DFT results

one Al atom on defect-free freestanding single-layer 1T-PtS₂
functional: rev-vdW-DF2 on r²SCAN+rVV10 geometries
remark: not checked against measurements
energy barrier for passing through the monolayer from its lowest-energy site: 2.50 eV

Si2ON2 (Cmc21), Pb on Si's site
functional: DD-RSH-CAM
remark: a further charge may be stable; the carriers may be the host's own; a charge may not be stable
lowest stable charge state q: -4 e

the aqueous cleavage of the Si-C bond of SiF3-CH3 (a cluster model of a low-k organosilicate) by F⁻, no further explicit waters, etchant at 1 mol/L, associative path
functional: DLPNO-CCSD(T)/CBS//B3LYP-D4 plus ωB97M-V/SMD solvation
remark: this method missed its lab check; no saddle was found, so a constrained structure stands in for it; with so few waters the separated reactants lie too high, so the etchant seems too reactive
Gibbs energy of the second transition state relative to the separated reactants (Si-C breaks, 25 °C): 148.3 kJ/mol

single Mo impurity in hydrogenated a-SiC with 42% H, total cell charge +2, mean over cells of the lowest-energy site
functional: DFT (r2SCAN)
remark: this method missed its lab check; the glass is a bond-switching model
nearest-neighbor distance of Mo: 1.74 angstrom

an O vacancy in amorphous In-Ga oxide (In:Ga = 2:1), 180-atom sample no. 5
functional: HSE06 (relaxed in HSE06) + transition-state theory with r²SCAN prefactors
remark: a learned potential made the glass; not checked against measurements; corrected for the glass's own relaxation
log₁₀(D / cm² s⁻¹) in charge state +2 at 100 °C: -16.4
log₁₀(D / cm² s⁻¹) in charge state +2 at 200 °C: -13.4
log₁₀(D / cm² s⁻¹) in charge state +2 at 300 °C: -11.5
log₁₀(D / cm² s⁻¹) in charge state +2 at 400 °C: -10.1

Ir(111) with adsorbed SiO
functional: detailed balance with unit sticking on optB88-vdW//rev-vdW-DF2
remark: the same calculation in rev-vdW-DF2 missed its lab check on binding energies
log10 of the desorption rate constant in s⁻¹ at 200 °C: -13.7
log10 of the desorption rate constant in s⁻¹ at 300 °C: -8.5
log10 of the desorption rate constant in s⁻¹ at 400 °C: -4.9

SiH₃Cl/IrSi(011), Si-terminated, axes b < a < c
functional: RPBE//rev-vdW-DF2
remark: the same calculation in rev-vdW-DF2 missed its lab check; some starts fell apart, so it may be short-lived
adsorption energy E_ads (negative = bound): 0.20 eV
formation energy relative to SiH₄(g), HCl(g) and H₂(g): -0.48 eV

hydrogen interstitial (H_i) in amorphous Ga-Zn oxide with Ga:Zn = 1:5, number of atoms: 150, sample index: 6, Fermi level: CBM, reference: ½H₂
functional: HISS
remark: a learned potential made the glass; not checked against measurements; corrected for the glass's own relaxation
defect formation energy at the lowest-energy site, q = +1: -0.74 eV

thermal ALD of Mo on Mo(110) using MoCl₄ and CH₃CH₂OH, doses: 10 Pa for 2 s then 100 Pa for 10 s, with 5 s purges
functional: a mean-field microkinetic model on rev-vdW-DF2 (worse than guessing on published processes)
remark: this model missed its lab check; no growth of Mo, with solid MoCl2 favoured; that may be false, as this functional puts deposition too far uphill
net per-cycle Mo growth at 400 °C: 0.00 atoms/nm²

β-Si₃N₄, As replacing N, 3-coordinate N site, mean N–Si bond length 1.74 Å, spin-only moments 0 μB (charge -2) and 1 μB (charge -3)
functional: HISS
remark: it has rearranged away from the named sites; one charge is never the lowest (negative U); such barriers missed their lab check, and real ones can be far lower
classical thermal barrier for electron capture from the 1D configuration-coordinate model, starting charge state -2: 0.11 eV
electron capture barrier from Marcus theory (initial charge state -2): 0.09 eV

first transition state in the aqueous cleavage of the Si-Si bond of Si(OH)3-SiH3 (a cluster model of silicon) by HF2⁻, 1 further explicit water, etchant at 1 mol/L, associative path; at this point: Si-F forms
functional: ωB97M-V/SMD//B3LYP-D4
Si–Si(leaving group) Wiberg bond index: 0.89
IAO partial charge of the central Si: 1.54 e
q_IAO(leaving Si): 0.30 e
WBI(Si–F, forming): 0.19

a-InGaZnO₄, O atom (bonded to 1 In, 2 Ga and 1 Zn; 2.90 Å from the defect) at an O vacancy holding one H (charge +1; as H on metal; the missing O was bonded to 2 Ga and 1 Zn; nearest metals Ga at 1.8 Å, Zn at 1.8 Å, Ga at 2.9 Å, Zn at 3.8 Å and Ga at 3.9 Å)
functional: DFT (r2SCAN)
remark: such values missed their lab check; a learned potential made the glass
¹⁷O NMR quadrupolar coupling parameter C_Q: 3.25 MHz
electric-field-gradient (EFG) asymmetry η: 0.38

hexagonal wurtzite Al₀.₇₅Sc₀.₂₅N having Ca on 6.25% of its cation sites and compensating vacancies on 2.08% of its N sites, fully relaxed, single Al₃₃Sc₁₂Ca₃N₄₇ SQS
functional: hybrid DFT (HSE06)
remark: the same calculation in r2SCAN+rVV10 missed its lab check
basal-plane high-frequency permittivity ε_∞,11, 3 ∥ c: 4.69
ε_∞ parallel to c: 4.91

orthorhombic Ru₂Si (Pnma), Ru-rich by 0.2 at.%
functional: r²SCAN + dilute-defect thermodynamics
remark: this method missed its lab check on diffusion in compounds; a lower path may exist
E_a = E_f + E_m for diffusion along [010] mediated by Ru antisite-vacancy pairs at 300 °C, effective value: 5.06 eV
E_a = E_f + E_m for diffusion along [010] mediated by Si antisite-vacancy pairs at 300 °C, effective value: 4.95 eV
Q_eff for b-axis diffusion via divacancies at 300 °C, E_f + E_m: 5.16 eV
effective activation energy for diffusion via Si interstitials along the b axis at 300 °C (formation + migration): 4.48 eV

amorphous Zr2Al2O7, reaction Al-O + H2O → Al-OH + H-O of one molecule with one Al-O bond, at one 1.81 Å bond picked for a low transition state, with the attacked Al bonded to 5 O, and the leaving O to 1 Al and 2 Zr at angles of 101° and 125° to the bond, at the transition state
functional: r²SCAN+rVV10
remark: a learned potential made the glass; other bonds change too; the attacked bond doesn't fully break
QTAIM charge of the attacked Al center: 2.52 e
net Bader charge on the departing O: -1.41 e
QTAIM charge of the molecule's O atom: -1.42 e
Bader charge on the transferred H atom: 0.65 e

fluorite-type AuIn₂, single-crystalline, (110) top surface, I ∥ [1-10], specularity parameter p = 0 at all surfaces
functional: r²SCAN + a Boltzmann size-effect model
remark: not checked against measurements; its bulk resistivity comes from a calculation that missed its lab check
resistivity of a 5 nm wide square wire at 295 K: 31.6 uOhm cm
resistivity of a 10 nm wide square wire at 295 K: 19.4 uOhm cm
resistivity of a 20 nm wide square wire at 295 K: 13.3 uOhm cm